ZrTi3Se12 [No. 8], [100] axis strained uniaxially by -1%
functional: GFN1-xTB (tight binding)
remark: doubtful
E_strain: 1.704 meV/atom
uniaxial tensile stress (negative in compression): -2.794 GPa

CaMg5As4 [P-3m1], +1% biaxial strain in the (0001) plane
functional: GGA-PBEsol
mh* (harmonic average over directions): 0.189 m_0
E_strain: 1.673 meV/atom
average in-plane normal stress (+ tensile, − compressive): 1.221 GPa

HfTiPd4 [No. 65]
functional: GGA-PBEsol
electronic density of states near the Fermi level (within about 0.4 eV): 0.614 states/eV per atom

GaAlP2 [No. 156]
functional: GGA-PBEsol
static dielectric constant ε0: 12

Sr3Bi2Se6 [No. 166]
functional: rev-vdW-DF2
effective mass of electrons: 0.22 m_0

Ti3Cu7 [No. 12]
functional: r²SCAN
electronic density of states near the Fermi level (within about 0.2 eV): 0.865 states/eV per atom

CsCr5Se8 [C2/m], at 1.5 GPa
functional: GGA-PBEsol
remark: doubtful: the k-mesh, or the interpolation on it, may be too coarse
net magnetization: 1.1 μB/atom

Ag4In3 [I4mm]
functional: BEEF-vdW
remark: doubtful
electronic density of states near the Fermi level (within about 0.2 eV): 0.372 states/eV per atom

Ni4PdAgIn6 [No. 10]
functional: r²SCAN
density ρ: 8.486 g cm⁻³
mean nearest-neighbour distance: 2.661 Å
cell length a: 5.332 Å
cell parameter along the b axis: 8.886 Å
cell parameter along the c axis: 5.363 Å
β (conventional cell): 118.8 deg

MgNiC2O6 [R-3]
functional: B3PW91
net magnetization: 0.2 μB/atom

Li3LuAs2 [P-3m1]
functional: r²SCAN+SOC
mh* (harmonic average over directions): 0.263 m_0

Ti3Si [No. 223]
functional: rev-vdW-DF2
volume per atom: 15 Å3/atom

Ba2TiSnO6 [No. 123], [001] axis strained uniaxially by +0.75%
functional: r²SCAN
volume per atom: 14 Å3/atom

Ti3Se5Te [No. 146], in the Hf3Se5Te lattice
functional: r²SCAN+D3(BJ)
mean nearest-neighbour distance: 2.611 Å
average of the 6 shortest interatomic distances from the Ti site: 2.636 Å

BaMnNiP2 [No. 119], strained +4.5% in shear between [001] and [100]
functional: PBEsol+DMFT
calculated energy band gap: 0.0 eV

SrRuO3 [No. 186], P = 15 GPa
functional: PBEsol+DMFT
maximum long-time d-shell magnetic moment in the paramagnetic phase: 0.609 Bohr magnetons
max. instantaneous d moment: 1.598 Bohr magnetons
mass enhancement factor: 1.711

Sc3Pd2In4 [P-6]
functional: r²SCAN
cell length a: 7.720 Å
cell parameter along the c axis: 3.560 Å
density ρ: 7.293 g cm⁻³
mean nearest-neighbour distance: 2.784 Å

beta-quartz SiO2, under uniaxial strain of +1.6% in the [0001] direction, other dimensions fixed
functional: optB88-vdW
remark: doubtful
mh* (harmonic average over directions): 2.524 m_0

CrSi [P213], +3% biaxial strain in the (111) plane, other dimensions held
functional: r²SCAN
mean nearest-neighbour distance: 2.322 Å
shortest Cr–neighbor distance in the first coordination shell: 2.297 Å
longest center-to-vertex distance in the Cr coordination polyhedron: 2.916 Å

V3HfSSe7 [No. 8]
functional: rVV10
electronic density of states near the Fermi level (within about 0.4 eV): 0.606 states/eV per atom
electron spin polarization in an energy window around EF: 64.78 %
highest spin moment of any atom: 1.222 Bohr magnetons

La4Cd4SiGe3 [C2]
functional: r²SCAN
electronic density of states near the Fermi level (within about 0.4 eV): 0.491 states/eV per atom
Voigt–Reuss–Hill shear modulus: 40.34 GPa
Hill-averaged Young's modulus: 100.9 GPa
ν_VRH: 0.251
polycrystalline P-wave velocity: 4.245 km/s
polycrystalline transverse sound velocity: 2.449 km/s

Hf2TiSSe5 [No. 156], +0.5% biaxial strain parallel to (0001)
functional: vdW-DF3-opt1
electronic density of states near the Fermi level (within about 0.2 eV): 0.119 states/eV per atom

RhCo3N [No. 221]
functional: HSE
electronic density of states near the Fermi level (within about 0.2 eV): 0.191 states/eV per atom
electron spin polarization in an energy window around EF: -77.04 %
highest spin moment of any atom: 2.024 Bohr magnetons

BaFeRhO6 [No. 149], P = 1.5 GPa
functional: BLYP
remark: doubtful
volume per atom: 15 Å3/atom